DFT results

PBE0@PBE run on GaSe, two-dimensional crystal finished: electron affinity = 3.0 eV